[r2SCAN+rVV10//rev-vdW-DF2] *Al(C2H5)3F → *Al(C2H5)3 + *F on Al3Ti(110) (Al-terminated) (remark: the same calculation in rev-vdW-DF2 missed its lab check; only an estimate, as no saddle converged; a reactant or product has no intact minimum): intrinsic activation energy of the surface step, from the adsorbed reactant = 0.90 eV
[r2SCAN+rVV10//rev-vdW-DF2] MoNCl* decomposition to MoN* + Cl* over Mo/N-terminated β-Mo2N(001) (remark: the same calculation in rev-vdW-DF2 missed its lab check; the saddle has no imaginary mode on a rigid slab): intrinsic activation energy of the surface step, from the adsorbed reactant = 0.79 eV
[RPBE//rev-vdW-DF2] reaction MoH2Cp2* → MoH2(cyclo[CCHCHCHCH])(Cp)* + H* on Mo(321) (remark: it probably has a faster way to split): intrinsic activation energy of the surface step, from the adsorbed reactant = 0.81 eV, E_TS − E(gas-phase reactant) = -1.39 eV
[RPBE//rev-vdW-DF2] surface reaction PH2* → PH* + H* on the Si-terminated IrSi(011) surface (axes b < a < c): intrinsic activation energy of the surface step, from the adsorbed reactant = 0.66 eV
[optB88-vdW//rev-vdW-DF2] the reaction SiHCl3* → SiHCl2* + Cl* on Ru(0001) (remark: the same calculation in rev-vdW-DF2 missed its lab check; it probably has a faster way to split; the saddle is mainly another motion than the bond's breaking; further bonds break past the saddle): intrinsic activation energy of the surface step, from the adsorbed reactant = 0.24 eV, E_TS − E(gas-phase reactant) = -0.36 eV
[RPBE//rev-vdW-DF2] dissociation of adsorbed AlH3F into adsorbed AlH2F and H on the Al/Rh-terminated RhAl(110) surface: intrinsic activation energy of the surface step, from the adsorbed reactant = 0.07 eV
[optB88-vdW//rev-vdW-DF2] reaction Ir(MeCp)* → Ir* + (MeCp)* on Ir(111) (remark: the same calculation in rev-vdW-DF2 missed its lab check; DFT didn't follow the whole path): intrinsic activation energy of the surface step, from the adsorbed reactant = 1.34 eV
[optB88-vdW//rev-vdW-DF2] scission of chemisorbed SiFI3 into adsorbed SiFI2 and adsorbed I on CsCl-type RuSi(110) with Ru/Si termination (remark: the same calculation in rev-vdW-DF2 missed its lab check; the saddle is mainly another motion than the bond's breaking): intrinsic activation energy of the surface step, from the adsorbed reactant = 0.06 eV, E_TS − E(gas-phase reactant) = -1.07 eV
[r2SCAN+rVV10//rev-vdW-DF2] Al(CH3CH(CH2)CH3)Cl* → AlCl* + CH3CH(CH2)CH3* on the Al/Sc-terminated Al3Sc(111) surface (remark: the same calculation in rev-vdW-DF2 missed its lab check): intrinsic activation energy of the surface step, from the adsorbed reactant = 1.21 eV
[rev-vdW-DF2] Al(CH3)2ClF* dissociation to Al(CH3)2Cl* + F* on the (110) face of the γ phase of TiAl, Al-terminated (remark: this method missed its lab check): intrinsic activation energy of the surface step, from the adsorbed reactant = 1.15 eV
[RPBE//rev-vdW-DF2] fluorine transfer from adsorbed Ta(NH)F5 to the N-terminated ε-TaN(10-11) surface to form adsorbed Ta(NH)F4 (remark: the barrier may be far too high, as the path may not begin at the reactant's lowest pose): intrinsic activation energy of the surface step, from the adsorbed reactant = 0.54 eV
[rev-vdW-DF2] Nb(CH3O)3* → Nb(CH3O)2* + CH3O* on Si-terminated NbSi2(10-12) (remark: this method missed its lab check; the surface itself rearranges): intrinsic activation energy of the surface step, from the adsorbed reactant = 0.28 eV